Simulation summary

LAK on r2SCAN geometries run on amorphous indium-gallium oxide (1:5 In:Ga), O atom (bonded to 1 In and 2 Ga; 3.91 Å from the defect) at interstitial H (charge -1; as H on metal; nearest metals Ga at 1.5 Å, In at 2.3 Å, Ga at 2.3 Å, Ga at 3.5 Å and Ga at 3.5 Å) (remark: such values missed their lab check; a learned potential made the glass; usually not the lowest form at this charge; includes a lasting rearrangement of the glass; the sign means little, as η is near 1) finished: oxygen-17 quadrupolar coupling C_Q = 4.12 MHz
rev-vdW-DF2 run on low-cristobalite SiO₂(101) (single-silanol coverage: 4.9 nm⁻²), band of the Si-O stretch of O bonded to Si and Zr (mixed with the Zr-O stretch of O bonded to Si and Zr; one mode per cell) at the reacting site after the step O-SiMe3* + ZrCl4 → O-ZrCl3* + SiMe3Cl (earlier: SiMe3(NMe2) binds at O-H and loses NMe2 as HNMe2), slab model with a cell area of 1.6 nm² (remark: the product may have lower forms) finished: mean bond distance of the stretching bonds = 1.635 Å
rev-vdW-DF2 run on pristine Ta(110), ordered monolayer of the phosphonic acid C12H11O3P (R-PO(OH)2 → RPO3H* + ½ H2, R = biphenyl-4-yl), 3.72 molecules/nm², 2 per cell (remark: not checked against measurements) finished: reaction energy per molecule relative to the uncoated surface and gas-phase molecules (negative = favorable) = -3.60 eV, monolayer formation energy per unit area from the uncoated surface and the gas (negative if favourable) = -13.4 eV/nm², bare-surface work function Φ_0 = 4.99 eV
HSE run on V_O in a-In-Ga-Zn-O (In:Ga:Zn = 2:1:1) (remark: a learned potential made the glass; not checked against measurements; the RPA puts such levels lower in energy; some of its traps are shallow in r2SCAN, and may ionise in a larger cell) finished: σ of ε(+2/0) over sites, after any downhill hop at each charge = 0.29 eV
binary-encounter-Bethe (BEB) theory on G0W0 levels//ωB97X-D3(BJ) run on gaseous GaBr, name: gallium monobromide (remark: not checked against measurements) finished: electron ionization (EI) cross-section peak energy = 59 eV
HSE06 on r2SCAN geometries run on amorphous indium-zinc oxide (1:2 In:Zn), In atom (bonded to 6 O; 2.61 Å from the defect) at interstitial H (charge -1; as a hydroxyl; nearest metals In at 2.4 Å, Zn at 2.5 Å, Zn at 2.5 Å, In at 2.6 Å and Zn at 3.4 Å) (remark: such values missed their lab check, which had only other elements; a learned potential made the glass; it may ionize in a larger cell; metals trap two of the electrons, and in HSE06 such forms are almost never as stable as charge +1) finished: ¹¹⁵In nuclear quadrupole coupling constant (C_Q) = 101 MHz
RPBE//r2SCAN+rVV10 run on initially bare NbN(100), after replacing 5.2 N per nm² by O, reaction N(surface) + 1/2 O2(g) → O(surface) + 1/2 N2(g), 0.78 nm² cell (remark: not checked against measurements; the slab may be too thin) finished: average reaction energy from zero to this coverage = -2.08 eV
GGA-PBEsol run on Al diffusion along the (21-31) twin boundary in hcp Ru (remark: the same calculation in r2SCAN missed its lab check) finished: [1̄21̄3̄] diffusion activation energy, migration plus any defect formation = 2.69 eV, activation energy including any defect formation (in the plane, perpendicular to [-12-1-3]) = 3.16 eV, activation energy in the easiest direction minus the bulk value = -2.35 eV, activation enthalpy of s·δ·D_gb relative to volume diffusion, lowest-energy direction = -3.00 eV
RPBE//rev-vdW-DF2 run on SiH₃Cl* → SiH₂Cl* + H* over Si-terminated tetragonal WSi₂(112) in the presence of 4.0 N(CH₃)₂ per nm², periodic surface cell of 1.24 square nanometres finished: reverse reaction barrier with respect to separately adsorbed products = 1.38 eV, saddle-point energy with respect to the gaseous reactant = 1.49 eV
ωB97X-D3(BJ) run on gas-phase conversion of TiH₃I to TiH₄ via protonolysis by H₂ with release of HI finished: length of the newly formed Ti–H bond in the first product = 1.69 Å, Mayer bond order (MBO) of the newly formed Ti–H bond in the first product = 0.97, Hirshfeld atomic charge of titanium in product 1 = 0.57 e, interatomic distance R(H-I) of the newly created bond in the second product = 1.61 Å, Mayer's bond order for the new hydrogen-iodine bond in the second-listed product = 0.99
HSE run on alpha-Al₂O₃ [R3̄c], pair made of a magnesium atom occupying an aluminum lattice site and a hafnium atom occupying an aluminum lattice site, charge -1, spin 1/2, about C3 symmetry, nucleus: O with 2 Al at 1.82 Å, 1 Mg at 2.13 Å and 1 Hf at 2.14 Å, 2.14 Å from the atom with the most spin, mean of 3 alike finished: ¹⁷O A-tensor eigenvalue of smallest magnitude = -6.11 MHz, ¹⁷O HFC principal value A_ii (second largest in magnitude) = -6.49 MHz, largest-magnitude principal value of the ¹⁷O hyperfine tensor = -14.2 MHz, core-polarisation term of the isotropic ¹⁷O HFCC = 1.28 MHz
optB86b-vdW on r2SCAN geometries run on Zr [P63/mmc], Ca migration by the vacancy mechanism, on Zr's site, paired with a vacancy of Zr (remark: not checked against measurements) finished: migration barrier in all three dimensions = 0.71 eV, energy of the highest solute–vacancy exchange transition state above the lowest-energy solute–vacancy pair = 0.19 eV, solute–vacancy binding enthalpy at 0 K (positive when the pair is bound) = 0.24 eV
r²SCAN run on HfN [Fm3̄m], tensile loading in the [111] direction, uniaxial stress state (remark: past the first instability in r2SCAN) finished: strain energy at 50% tensile strain = 2210.3 meV atom⁻¹
B3LYP-D4/C-PCM with 12 explicit outer waters run on aqueous [TaO(C2O4)(OH)3]²⁻, octahedral, singlet, ligand bound by 2 carboxyl O; ligand, in any protonation state: oxalate finished: avg. d(Ta–O_carboxyl) = 2.222 Å, ⟨r(Ta–O_oxo)⟩ = 1.805 Å, average Ta–OH bond length = 1.991 Å, number of hydrogen bonds donated to outer-sphere water molecules = 3, number of H-bonds accepted by the solute from the outer waters = 9
PBEsol on HSE06 geometries run on monoclinic ZrO2 [P21/c], Nb on Zr's site next to interstitial F, charge -2, spin 1, about C1 symmetry, nucleus: O with 3 Zr at 2.14 to 2.22 Å and 1 Nb at 2.22 Å, 2.22 Å from the atom with the most spin finished: a_iso(¹⁷O) = 2.07 MHz, axial component of the ¹⁷O hyperfine tensor, (A∥ − A_iso)/2 = 1.50 MHz, e²qQ/h for ¹⁷O = -0.79 MHz, net spin within the atom's Voronoi cell = 0.060 electrons
GGA-PBEsol run on β-Si₃N₄(0001) with surface densities of 6.0 nm⁻² for NH₂ and 6.0 nm⁻² for NH, band of the rock of CH2 bonded to C and Ru (mixed with the rock of CH3 bonded to C; twist of CH2 bonded to C and Ru; one mode per cell) at the reacting site after the step Ru(dmbd)(CO)3 → Ru(dmbd)(CO)2* + CO (dmbd = 2,3-dimethylbutadiene), slab model with a cell area of 1.5 nm² (remark: not checked against measurements; the product may have lower forms) finished: surface-normal component of the infrared intensity per cell = 1.7 km/mol
LAK on r2SCAN geometries run on MgZnO2 (Pmc21) with Nb on 6.25% of the Mg sites (1.3×10²¹ cm⁻³), ordered alloy, periodic array of neutral dopants, at the undoped r2SCAN lattice, no spin-orbit coupling (remark: the same calculation in HSE06 missed its lab check) finished: calculated bandgap shift of the undoped host with the same number of added electrons and a uniform compensating background = -0.011 eV, optical gap widening in a charged cell of the undoped host with as many extra electrons and a uniform positive background = 1.085 eV, optical effective mass m*_opt of the dopant-free host with as many extra electrons and a uniform neutralizing background = 0.504 m_e, unscreened free-carrier plasma energy of the undoped crystal with as many electrons and a uniform neutralising background = 1.90 eV
HSE run on wurtzite AlN, gold atom occupying an aluminum lattice site, charge +2, spin 1, about C3v symmetry, nucleus: N with 3 Al at 1.96 Å and 1 Au at 2.07 Å, 3.21 Å from the atom with the most spin finished: nitrogen-14 hyperfine interaction tensor eigenvalue closest to zero = -2.14 MHz, intermediate-magnitude principal value of the ¹⁴N hyperfine tensor = 3.02 MHz, largest-magnitude principal value of the ¹⁴N hyperfine tensor = 3.02 MHz, part of the ¹⁴N hyperfine constant a_iso due to core-electron spin polarization = -0.20 MHz
rev-vdW-DF2 run on SiCl4 adsorbed on Si-terminated tetragonal MoSi2(112) precovered with 1.8 C6H6 per nm², 1.65 nm² cell (remark: this method missed its lab check on clean surfaces) finished: adsorption energy E_ads (negative = bound) = -0.55 eV
rev-vdW-DF2 run on CH₂OH adsorbate on Rh(211) precovered with ethylcyclopentadienyl at an areal density of 1.7 nm⁻², periodic surface cell of 1.78 square nanometres (remark: this method missed its lab check on clean surfaces; the clean surface's cell may differ in width) finished: adsorption energy difference from the bare surface (positive if weaker) = 0.08 eV
ωB97M-V//ωB97X-D3(BJ) run on pre-abstraction complex for Al(C₂H₅)₃ + Br → Al(C₂H₄)(C₂H₅)₂ + HBr (gas phase), doublet state (remark: not checked against measurements) finished: enthalpy change from the free reactants at 298 K = -165.7 kJ mol⁻¹
binary-encounter-Bethe (BEB) theory on G0W0 levels//ωB97X-D3(BJ) run on gaseous TaCl4(hfac), name: tetrachloro(hexafluoroacetylacetonato)tantalum (remark: not checked against measurements) finished: total electron ionization (EI) cross-section maximum = 34.4 Å², electron ionization (EI) cross-section peak energy = 88 eV
LAK ΔSCF on r2SCAN geometries run on amorphous Ga2O3, Ga atom (neighbours O at 1.81, 1.89, 1.89 and 1.89 Å; nearest metal Ga at 2.96 Å), defect-free, quenched sample 6 (remark: not checked against measurements; a learned potential made the glass) finished: core-electron binding energy shift ΔCEBE of Ga 2p from the Ga mean in the defect-free film = -0.08 eV
ωB97M-V/SMD//B3LYP-D4 run on Si(GeH₃)(SiH₃)(OH)-GeH₃ SiGe cluster at the second transition state of aqueous HO₂⁻ oxidation of its Si-Ge bond, 3 further explicit waters, etchant at 1 mol/L, multistep oxidation; at this point: Ge-O forms, Si-Ge breaks, O-O breaks and H transfer finished: bond order (Wiberg) of the Si–Ge linkage to the departing fragment = 0.57, IAO charge on the central Si atom = 0.89 e, net atomic charge of the leaving Ge from IAO population analysis = 0.06 e
DD-RSH-CAM run on Aurivillius-phase SrBi₂Ta₂O₉ [Cmc2₁], platinum atom occupying a strontium lattice site (remark: spin-orbit coupling matters here, and is left out; less sure for a partly filled d or f shell) finished: (2+/0) charge transition level above the VBM = 1.46 eV, (2+/0) charge transition level below the CBM = 2.97 eV, (0/2−) charge transition level above the VBM = 3.59 eV, (0/2−) charge transition level below the CBM = 0.85 eV
r2SCAN+rVV10 run on B1-phase Zn₀.₆₇Mg₀.₃₃O with In occupying 4.17% of the cation sites and 2.08% of the cation sites vacant for charge compensation, σ = 0, single SQS configuration, Zn₂₉Mg₁₆In₂O₄₈ finished: effective coordination number (ECN) of Zn = 5.9, d_mean(Zn), bond length = 2.124 Å, effective coordination number (ECN) of Mg = 6.0, d_mean(Mg), bond length = 2.107 Å, effective coordination number (ECN) of In = 6.0, d_mean(In), bond length = 2.158 Å
transition-state theory with Eckart tunneling on r2SCAN-D4//ωB97X-D3(BJ) run on gas-phase conversion of SiHF₂CH₃ to SiHF₃ via protonolysis by HF with release of CH₄ (remark: the same calculation in ωB97M-V missed its lab check on rates) finished: log10 k at 100 °C (high-pressure limit, k in cm³ molecule⁻¹ s⁻¹) = -29.2, log10 k at 200 °C (high-pressure limit, k in cm³ molecule⁻¹ s⁻¹) = -25.9, log10 k at 300 °C (high-pressure limit, k in cm³ molecule⁻¹ s⁻¹) = -23.7, log10 k at 400 °C (high-pressure limit, k in cm³ molecule⁻¹ s⁻¹) = -22.1
HSE06 ΔSCF on r2SCAN+rVV10 geometries run on hydroxylated monoclinic HfO₂(1̄11) slab carrying 2.3 terminal OH groups, 2.3 bridging OH groups and 2.3 H₂O molecules per square nanometer of surface, N atom (in C6H19HfN3; bonded to 2 C and Hf) of reacted Hf(NMe2)4 (split into C6H19HfN3 (with H from the slab, on Hf and O) and C2H7N (with H from the slab, with no bond to the surface)), coverage 0.76 × 10¹⁴ cm⁻² (remark: not checked against measurements; other products may be lower) finished: N 1s ΔBE (ref.: N bound to 2 C and 1 Hf in gaseous Hf[N(CH3)2]4) = -0.55 eV
HSE06 + one-dimensional multiphonon theory run on 4H-SiC [P6₃mc], pair made of a phosphorus atom occupying a silicon lattice site and a phosphorus atom occupying a carbon lattice site, hk configuration, C(h) and Si(k) sites, total magnetic moment 1 μ_B for q = +1 and 0 μ_B for q = 0 (remark: one charge is never the lowest (negative U); from an extrapolated curve; near or past the s-wave limit, so it only shows fast capture; such values missed their lab check badly, and real capture can be far faster) finished: electron capture cross section by direct multiphonon emission at 300 K for the defect in charge state +1 = 2.2e-13 cm², electron capture cross section by direct multiphonon emission at 150 K for the defect in charge state +1 = 4.4e-13 cm², electron capture cross section by direct multiphonon emission at 450 K for the defect in charge state +1 = 1.4e-13 cm², direct multiphonon rate coefficient for electron capture at T = 300 K into the defect with initial charge q = +1 = 4.3e-06 cm³/s, thermal activation energy of σ_n near 300 K, electron capture at q = +1 = -0.03 eV
RPBE//rev-vdW-DF2 run on CHC(ads) → C2(ads) + H(ads) on Al/Cu-terminated η2-CuAl(001) in the b < c < a axis setting (remark: not checked against measurements) finished: surface reaction energy ΔE, each adsorbate in its own cell = 0.43 eV
optB88-vdW//rev-vdW-DF2 run on reaction Al(acac)I* → Al(acac)* + I* on Al-terminated NiAl(100), acac: acetylacetonate (remark: the same calculation in rev-vdW-DF2 missed its lab check; close to its periodic image, so may depend on the cell's size) finished: forward barrier E_a,fwd, referenced to the adsorbed reactant = 0.50 eV
r2SCAN with HSE06 band edges run on LiNbO3-type LiTaO₃, platinum atom occupying a lithium lattice site (remark: a further charge may be stable) finished: lower limit of the stable charge states = -1 e